AgSbSn2Te4 in P2/m was studied in r2SCAN+rVV10, where its wavelength (dip in reflectance) equals 540 nm and its reflectance (dip in reflectance) equals 60 %. MgHf2Ir2 in P4/mbm was studied in r2SCAN, where its wavelength (dip in reflectance) equals 570 nm and its reflectance (dip in reflectance) equals 43 %. Within r2SCAN, CaRu2Zn2B in P4/mmm is found to have a wavelength (dip in reflectance) of 660 nm and a reflectance (dip in reflectance) of 35 %. BaCa2PtSr in P4/mmm was studied in r2SCAN, where its wavelength (dip in reflectance) equals 410 nm and its reflectance (dip in reflectance) equals 30 %. Ir3Ni2Sr in P6/mmm was studied in r2SCAN, where its wavelength (dip in reflectance) equals 650 nm and its reflectance (dip in reflectance) equals 65 %. Cu2Ga3Sc2 in Cmcm was studied in r2SCAN, where its wavelength (dip in reflectance) equals 400 nm and its reflectance (dip in reflectance) equals 38 %. CuIr3Y2 in R-3m was studied in r2SCAN, where its wavelength (dip in reflectance) equals 570 nm and its reflectance (dip in reflectance) equals 53 %. Within r2SCAN+rVV10, Ba2LaS3 in C2/m is found to have a wavelength (dip in reflectance) of 620 nm and a reflectance (dip in reflectance) of 5 %. Within r2SCAN, Ag7InSb2Zn2 in Cmmm is found to have a wavelength (dip in reflectance) of 530 nm and a reflectance (dip in reflectance) of 64 %. Within r2SCAN, Y3RuAl3Sn2 in P-62m is found to have a wavelength (dip in reflectance) of 550 nm and a reflectance (dip in reflectance) of 44 %. Within r2SCAN, AuTa2 in I4/mmm is found to have a wavelength (dip in reflectance) of 550 nm and a reflectance (dip in reflectance) of 55 %. Within r2SCAN, CNP2Ti4 in P-3m1 is found to have a wavelength (dip in reflectance) of 660 nm and a reflectance (dip in reflectance) of 49 %.